Simulation summary

| Formula | Symmetry | Functional | Mass per unit volume [g/cm3] | Decomposition energy ΔEd (compound minus competing phases) [meV atom⁻¹] | Cohesive energy [eV atom⁻¹] | experiment |
|---|---|---|---|---|---|---|
| KF·2H₂O | Pmc2₁ | r²SCAN+rVV10 | 1.75 | -5 | 3.66 | density 1.671 g/cm³ (orthorhombic) |
| Na₂Nb₄O₁₁ | Cmm2 | r²SCAN | 4.46 | 30 | 6.26 | Na2Nb4O11 (C2/c): density 4.82 g/cm³ (X-ray density) |